Computed values

Calculations on interstitial H in amorphous Sn-Zn oxide (Sn:Zn = 1:2) with HISS (remark: a learned potential made the glass; not checked against measurements; some of its traps are shallow in r2SCAN, and may ionise in a larger cell) yield an inter-sample standard deviation of the +1/-1 thermodynamic charge transition level, between the lowest-energy sites of each charge state of 0.21 eV.